VNb₂TaO₈ (vanadium niobium tantalum oxide) in P2/m, -0.5% biaxial strain in the (100) plane; DFT (PBE) (remark: doubtful); unit cell dimension b: 2.982 Å; shortest Nb nearest-neighbour distance: 1.898 Å; longest Nb–X distance (X = first-shell neighbor): 2.215 Å